Computed values

NbMo6S8 in P1 by r2SCAN meta-GGA -> energy of formation -0.8 eV/atom
MgRe2N4 in Pbcn by r2SCAN meta-GGA -> density 10.01 g/cm³, cohesive energy 5.68 eV/atom
MAB phase Mo2AlB2 in Cmmm by DFT-LDA -> bulk modulus 261 GPa
Mg2B in P-3m1, No. 164, (0001) surface plane by r2SCAN meta-GGA -> work function 4.0 eV
Cu6PtO8 in Immm, No. 71, (100) surface plane by r2SCAN meta-GGA -> work function 5.9 eV
Li2SrSiSe4 in I-42m, No. 121 by r2SCAN meta-GGA -> energy of formation -1.4 eV/atom
NiTeO3 in P63, No. 173, start: r²SCAN by G₀W₀@r2SCAN -> band gap by G0W0 from r2SCAN 4.17 eV, least direct gap within one spin by G0W0 from r2SCAN 4.26 eV, splitting of the conduction edge between the spins by G0W0 from r2SCAN 0.00 eV, splitting of the valence edge between the spins by G0W0 from r2SCAN 0.00 eV
NaBa4AgAs2Te2 in Pmmn, No. 59 by r2SCAN+rVV10 -> net moment 0.0 μB/atom